First-principles data

Q: What does GGA-PBE give for orthorhombic ZnBeO2 (space group Pmn2_1)?
A: The longest Be–X distance (X = first-shell neighbor) is 1.752 Å.

Q: What does GGA-PBEsol give for InBeN (space group Cmce)?
A: The longest Be–X distance (X = first-shell neighbor) is 1.686 Å.